rev-vdW-DF2 run on AuBiTe (C2/c) finished: computed E_gap = 0.15 eV
SCAN run on PtPd3P (C2/m), -1% equibiaxial strain in (001) finished: computed E_gap = 0.00 eV
LAK run on V3Au (Pm-3m) finished: D(E) averaged from about 0.2 eV below to about 0.2 eV above EF = 1.594 states/eV per atom, mean magnitude of the group velocity on the Fermi surface = 2.709 10⁵ m/s
r2SCAN run on ordered Hf0.5Ti0.5MoSi2 (Pmm2), under 4.5 GPa finished: atomic volume = 15.0 Å³/atom